gallium mononitride, Ga-site Zn next to Ga-site Fe, charge -1, spin 5/2, about Cs symmetry, nucleus: Ga with 4 N at 1.91 to 1.96 Å, 3.16 Å from the atom with the most spin, mean of 2 alike by PBEsol on HSE06 geometries → ⁶⁹Ga quadrupolar coupling constant C_Q -8.55 MHz, spin density integrated over the atom's Voronoi cell 0.019 electrons
beta-gallia (C2/m), Ga-site Sr, charge +2, spin 3/2, on the Ga site with 6 O at a mean 2.00 Å, about Cs symmetry, nucleus: Ga with 4 O at 1.81 to 1.87 Å, 3.89 Å from the atom with the most spin, mean of 2 alike by PBEsol on HSE06 geometries (remark: a lower, rearranged state exists; a state with opposed spins is lower; the ground state is unsure; the sign means little, as η is near 1) → ⁶⁹Ga quadrupolar coupling constant C_Q -28.5 MHz